{"compound": "BaLa2Hg3", "space_group": "P4/mmm", "system": "on the lattice of CaLa2Hg3", "method": "LDA", "density of states within about 0.2 eV of the Fermi level [states/eV per atom]": 0.982}
{"compound": "CdSb2", "space_group": "I4122, no. 98", "system": "under biaxial strain of -0.75% in the (110) plane", "method": "r²SCAN", "strain normal to the (110) plane [%]": 0.420}
{"compound": "Co4Al3Sn", "space_group": "P4/mmm, no. 123", "method": "HSE06", "volume [Å³ per atom]": 12.0}
{"compound": "Li2CaSe2", "space_group": "P-3m1, no. 164", "method": "PBEsol", "lowest optical phonon at the zone centre (negative if imaginary) [cm⁻¹]": 104.0, "mean electronic relative permittivity": 5.093, "long-wavelength refractive index (mean over directions)": 2.257, "birefringence (extraordinary less ordinary index)": -0.012}
{"compound": "FeP2 (iron diphosphide)", "space_group": "Immm, no. 71", "method": "PBEsol+DMFT", "largest lasting moment of a d shell in the paramagnet [μB]": 0.011, "largest instantaneous moment of a d shell [μB]": 1.551, "mass enhancement of the quasiparticles": 1.107}
{"compound": "HfWSe4", "space_group": "C2/m, no. 12", "method": "r2SCAN+rVV10", "volume [Å³ per atom]": 22.6}
{"compound": "MgCaGe2P4", "space_group": "I-4", "method": "PBEsol", "remark": "doubtful", "mean electronic relative permittivity": 11.15, "long-wavelength refractive index (mean over directions)": 3.339}
{"compound": "Zr6Ta3IrRh2", "space_group": "Cmmm", "method": "PBEsol+DMFT", "computed band gap [eV]": 0.00}
{"compound": "Cu2CrS4", "space_group": "I-42m", "system": "at 4 GPa", "method": "HISS", "computed smallest direct gap [eV]": 1.572}
{"compound": "Cd2HgZnTe4", "space_group": "P-4m2, no. 115", "method": "GAM", "remark": "without LO-TO splitting", "highest zone-center phonon [cm⁻¹]": 149}
{"compound": "BaCa3Zn2", "space_group": "P4mm", "method": "PBEsol", "bulk modulus [GPa]": 23}
{"compound": "Al5P3As2", "space_group": "Imm2", "method": "HSE06", "computed smallest direct gap [eV]": 2.178}